Within HSE06, PtAlRhO6 in P-31c is found to have a sizes of the largest moments within atomic spheres (Rh) of 0.53 μB, a sizes of the largest moments within atomic spheres (O) of 0.19 μB and a sizes of the largest moments within atomic spheres (Pt) of 0.15 μB.